Computed values

formula; symmetry; case; theory; remark; surface energy [J/m2]
Ti₂RuCoSi₂(010) surface; Pmn2₁, orthorhombic; d_slab = 12.2 Å; DFT-HSE06; doubtful: it includes the strain energy of another functional's geometry; 2.87
ZrV₂Ga₄(101) surface; I4/mmm, tetragonal; d_slab = 4.0 Å; DFT-HSE06; doubtful: it includes the strain energy of another functional's geometry; 1.60
GaAl₂N₃(101̄0) surface; P31m, trigonal; d_slab = 9.4 Å; DFT-HSE06; doubtful: it includes the strain energy of another functional's geometry; 2.16
ordered Hg₀.₄Zn₀.₆S(100) surface; Imm2, orthorhombic; d_slab = 7.8 Å; GAM; doubtful: it includes the strain energy of another functional's geometry; 0.26
CsBiN(110) surface; C2/m, monoclinic; d_slab = 9.2 Å; DFT-PBEsol; -; 0.21
SrMnSb₂(101) surface; P4/nmm, tetragonal; d_slab = 4.1 Å; HSEsol; "not the ground state; doubtful: it includes the strain energy of another functional's geometry"; 0.61
MgC2; P42/mnm; (110) surface, 5.5 Å film; DFT-r2SCAN; -; 0.79
NaFe2Sb2; I4/mmm; (100) surface, 3.5 Å film; DFT-PBEsol; -; 0.82
Mn2Rh3Ge; P-3m1; (11-20) surface, 4.2 Å film; MACE-MPA-0 (machine-learned potential); -; 1.56
Ag3AsS4; I-42m; (100) surface, 5.6 Å film; DFT-PBEsol; -; 0.36
CsBiSTe(112̄0) surface; R3m, rhombohedral; d_slab = 6.5 Å; sX-LDA; doubtful: it includes the strain energy of another functional's geometry; 0.42
BaSr₂Pd₂(100) surface; Cmc2₁, orthorhombic; d_slab = 8.9 Å; DFT-r2SCAN; -; 0.61
ScNiCu; Cmcm; (100) surface, 7.9 Å film; DFT-HSE06; doubtful: it includes the strain energy of another functional's geometry; 1.58
La₂Rh₃Zn(101̄0) surface; P6₃/mmc, hexagonal; d_slab = 4.8 Å; DFT-PBEsol; -; 1.42
SrCuIn₃(100) surface; I4mm, tetragonal; d_slab = 9.0 Å; MACE-MPA-0 (machine-learned potential); -; 0.60
TiRh₂(001) surface; Pnma, orthorhombic; d_slab = 15.6 Å; PET-MAD-S 1.6 (machine-learned potential); -; 2.43
HfTi₂C₃(100) surface; I4/mmm, tetragonal; d_slab = 9.4 Å; DFT-r2SCAN; -; 3.65
Mo₅Ag(100) surface; C2/m, monoclinic; d_slab = 7.7 Å; DFT-PBEsol; -; 2.79
YSbS₃(010) surface; P2₁/m, monoclinic; d_slab = 8.1 Å; DFT-PBEsol; -; 0.57
Ti5Mo; P-1; (001) surface, 19.8 Å film; MACE-MPA-0 (machine-learned potential); -; 1.71
YAl(001) surface; Cmcm, orthorhombic; d_slab = 11.0 Å; DFT (LDA); doubtful: it includes the strain energy of another functional's geometry; 1.32
Hf₃Co₂NiSi₃(112̄0) surface; P3m1, trigonal; d_slab = 7.9 Å; DFT-PBEsol; -; 1.98
ScCuB(100) surface; Cmcm, orthorhombic; d_slab = 3.4 Å; DFT (LDA); doubtful: it includes the strain energy of another functional's geometry; 2.28
Hf₆CuZn₅(001) surface; Immm, orthorhombic; d_slab = 20.7 Å; DFT-PBEsol; -; 1.95
pseudobrookite Sc₂TiO₅(001) surface; -; d_slab = 20.0 Å; r²SCAN+D3(BJ); -; 1.39
Fr₄OCl₂(100) surface; I4/mmm, tetragonal; d_slab = 14.5 Å; DFT-PBEsol; -; 0.08
FeCoNi(110) surface; P4/mmm, tetragonal; d_slab = 5.2 Å; DFT-r2SCAN; -; 2.43
ordered Hf₁.₅Zr₀.₅Rh(110) surface; P4/mmm, tetragonal; d_slab = 4.6 Å; r²SCAN+D3(BJ)+SOC; doubtful: it includes the strain energy of another functional's geometry; 1.96
NbMo₂(001) surface; I4/mmm, tetragonal; d_slab = 19.1 Å; PET-OMat-S (machine-learned potential); -; 3.50
NbCoP(010) surface; Pnma, orthorhombic; d_slab = 5.4 Å; r²SCAN+rVV10; -; 2.97
TiMo₃(110) surface; Fm3̄m, cubic; d_slab = 4.4 Å; DFT-r2SCAN; -; 2.72
WInO₄(010) surface; Cmmm, orthorhombic; d_slab = 3.5 Å; DFT-HSE06; doubtful: it includes the strain energy of another functional's geometry; 0.81